- TiNbC (space group R3m), (11-20) surface, 4.6 Å film: DFT (PBEsol) specific surface energy 3.2 J/m^2